Simulation summary

## SiOCH, modeled as methylated amorphous SiO2 with 2.8 Si-CH3 and 1.4 OH per nm², reaction Ru(tmm)(CO)3 → Ru(tmm)(CO)2* + CO (Ru(tmm)(CO)3 = tricarbonyl(trimethylenemethane)ruthenium) at a full inhibitor layer of butanoic acid (bound by nPrCOOH + OH* → C4H7O2* + H2O; 0.7 per nm²), at a gas pressure of 10 Pa, in a 1.45 nm² simulation cell
transition-state theory on HSE06-D3(BJ)//r²SCAN+rVV10 results
remark: not checked against measurements; one patch of a glass that a learned potential made; the slab may have a lower form; with estimated vibrations
Arrhenius activation energy of desorption of the gaseous product (250 °C): 0.18 eV
log10 of the rate constant of desorption of the gaseous product in s⁻¹ (250 °C): 12.3

## amorphous TiO2 with 4.1×10¹⁴ OH/cm², reaction C4H9S* + H* → BuSH at a full inhibitor layer of butanethiol (bound by BuSH + OH* → C4H9S* + H2O; 2.7 per nm²), 1.46 nm² supercell
transition-state theory on rev-vdW-DF2//r²SCAN+rVV10 results
remark: r2SCAN+rVV10 missed its lab check on layers' densities and losses; one patch of a glass that a learned potential made; the reference surface relaxed to a lower form
Arrhenius activation energy of desorption of the gaseous product (250 °C): 0.79 eV
log10 of the rate constant of desorption of the gaseous product in s⁻¹ (250 °C): 10.0

## amorphous Si3N4 with 4.3×10¹⁴ cm⁻² NH2 and 4.3×10¹⁴ cm⁻² NH, reaction N-H* + MoO2Cl2 → N-MoO2Cl* + HCl at a full inhibitor layer of CF3C2H4SH (bound by CF3C2H4SH + NH2* → C3H4SF3* + NH3; 3.4 per nm²), less one molecule per cell,, at a gas pressure of 10 Pa, in a 1.16 nm² simulation cell
transition-state theory on optB88-vdW//r²SCAN+rVV10 results
remark: not checked against measurements; its edge-sharing tetrahedra may be unusually reactive; one patch of a glass that a learned potential made; the reference layer relaxed to a lower form; the slab has a lower form; with estimated vibrations
Arrhenius activation energy of desorption of the gaseous product (400 °C): 0.53 eV
log10 of the rate constant of desorption of the gaseous product in s⁻¹ (400 °C): 12.0

## amorphous HfO2 with 6.7×10¹⁴ OH/cm², reaction OH* + toluidine → C7H8N* + H2O (toluidine = p-toluidine), at a gas pressure of 10 Pa, in a 1.19 nm² simulation cell
transition-state theory on rev-vdW-DF2//r²SCAN+rVV10 results
remark: not checked against measurements; one patch of a glass that a learned potential made; with estimated vibrations
Arrhenius activation energy of desorption of the gaseous product (250 °C): 0.83 eV
log10 of the rate constant of desorption of the gaseous product in s⁻¹ (250 °C): 8.7

## amorphous MoO3 with an OH density of 4.1 nm⁻², as a model of native Mo oxide, reaction O-H* + Hf(NEtMe)4 → O-Hf(NEtMe)3* + HNEtMe (Hf(NEtMe)4 = tetrakis(ethylmethylamido)hafnium), at a gas pressure of 10 Pa, in a 1.46 nm² simulation cell
transition-state theory on HSE06-D3(BJ)//r²SCAN+rVV10 results
remark: not checked against measurements; an upper limit; one patch of a glass that a learned potential made
Arrhenius activation energy of desorption of the gaseous product (250 °C): 0.61 eV
log10 of the rate constant of desorption of the gaseous product in s⁻¹ (250 °C): 12.6

## amorphous Al2O3 with 7.2×10¹⁴ OH/cm², reaction [C2H5O]* + Hf(NMe2)4 → NMe2* + [C2H5O]Hf(NMe2)3 (Hf(NMe2)4 = tetrakis(dimethylamido)hafnium) at a full inhibitor layer of ethanol (bound by EtOH + OH* → C2H5O* + H2O; 5.4 per nm²), at a gas pressure of 10 Pa, in a 1.11 nm² simulation cell
transition-state theory on r²SCAN+rVV10 results
remark: not checked against measurements; in the adsorbed product the ligand only bridges to the surface; one patch of a glass that a learned potential made; the separated products may be too high; the slab has a lower form; with estimated vibrations
Arrhenius activation energy of desorption of the gaseous product (250 °C): 1.04 eV
log10 of the prefactor of desorption of the gaseous product in s⁻¹ (250 °C): 21.4
log10 of the rate constant of desorption of the gaseous product in s⁻¹ (250 °C): 11.4

## wz-CoO(0001) with 5.7 bridging OH nm⁻², as a model of the native oxide on cobalt, reaction C5H7O2* + H2 → Hacac + H* at a full inhibitor layer of acetylacetone (enol) (bound by Hacac + OH* → C5H7O2* + H2O; 2.8 per nm²), at a gas pressure of 10 Pa, in a 1.40 nm² simulation cell
transition-state theory on r²SCAN+rVV10 results
remark: this method missed its lab check on layers' densities and losses
Arrhenius activation energy of desorption of the gaseous product (250 °C): 0.73 eV
log10 of the prefactor of desorption of the gaseous product in s⁻¹ (250 °C): 18.1
log10 of the rate constant of desorption of the gaseous product in s⁻¹ (250 °C): 11.1

## amorphous Ta2O5 with 4.7×10¹⁴ OH/cm², reaction C4H10O3P* + H2O → BuPO3H2 + OH* at a full inhibitor layer of butylphosphonic acid (bound by BuPO3H2 + OH* → PC4H10O3* + H2O; 4.7 per nm²), at a gas pressure of 10 Pa, in a 1.27 nm² simulation cell
transition-state theory on rev-vdW-DF2//r²SCAN+rVV10 results
remark: r2SCAN+rVV10 missed its lab check on layers' densities and losses; one patch of a glass that a learned potential made; the reference surface relaxed to a lower form; the slab has a lower form
Arrhenius activation energy of desorption of the gaseous product (250 °C): 1.41 eV
log10 of the rate constant of desorption of the gaseous product in s⁻¹ (250 °C): 8.4

## pristine Mo(110), reaction C2H5O* + H2O → EtOH + OH* at a full inhibitor layer of ethanol (bound by EtOH → C2H5O* + ½ H2; 5.9 per nm²), at a gas pressure of 10 Pa, in a 1.54 nm² simulation cell
transition-state theory on rev-vdW-DF2//r²SCAN+rVV10 results
remark: r2SCAN+rVV10 missed its lab check on layers' densities and losses; the reference surface relaxed to a lower form
Arrhenius activation energy of desorption of the gaseous product (250 °C): 0.70 eV
log10 of the rate constant of desorption of the gaseous product in s⁻¹ (250 °C): 11.1